formula  space group  theory  remark  energy of mixing ΔE_mix (reference states: K3AuGe4 and K3AuSi4, both in space group Pmmn) [meV/atom]
K6Au2Si3Ge5  Pm  WC  doubtful: it includes the strain energy of another functional's geometry  6.292